DFT results

Crystal	Space group	experimental value	Functional	Incompressibility [GPa]
SrCaLa8Si6O26	P3	-	r²SCAN	122
Fe3GaN	R-3m	-	r²SCAN	163
Cd4SiSe6	Cc	-	r2SCAN+rVV10	39
TiGeSi	Cmcm	-	r²SCAN	125
AgZn2BO4	I-42m	-	r2SCAN+rVV10	169
Na2Ni(C3H2O3N3)4·6H2O	P-1	-	r2SCAN+rVV10	17
Sc5MnRh6	Immm	-	r²SCAN	153
CuPtPS2	Cmc21	-	r²SCAN	129
Ge8Se7S	P-1	-	r2SCAN+rVV10	29
inverse trirutile Cr2WO6	-	-	r2SCAN+U+rVV10	239
Zn4BeS5	I-4m2	-	r²SCAN	82
Ca3AlSb3	Pnma	bulk modulus 39.1 GPa (speed of sound)	r²SCAN	41
Pb3TiO5	P21	-	r2SCAN+rVV10	31
Na3Sr9Rh2	P-3m1	-	r²SCAN	15
Sr2(O2)F2	C2/m	-	r²SCAN	77
CuHgInTe3	I-42d	-	r²SCAN	46
Ca2Cu4GaSi3	P4mm	-	r²SCAN	95
Mn2VO3(PO4)	Cm	-	r2SCAN+U	93
Mg4Ni5Sb4	R3m	-	r²SCAN	100
LiPd2Bi2	Immm	-	r²SCAN	85
InTaSe2	P-6m2	-	r2SCAN+rVV10	54
HfAuAl	P-6m2	-	r²SCAN	146
Nb5Ga4	P63/mcm	-	r²SCAN	171
LaZnSbO	P4/nmm	-	r2SCAN+rVV10	69
ErCrO3	Pnma	-	r²SCAN	215
Sc2Hf3N4	P-3m1	-	r²SCAN	213
Ca2Al2Te2S3	P-3m1	-	r²SCAN	24
BiCuOTe	P4/nmm	-	r2SCAN+rVV10	81
CdAlSbSe	Pca21	-	r2SCAN+rVV10	52
AgCd2AlSe2S2	Cm	-	r2SCAN+rVV10	53
TiV3	Immm	-	r²SCAN	120
Ni(OH)F	R3m	-	r2SCAN+U+rVV10	83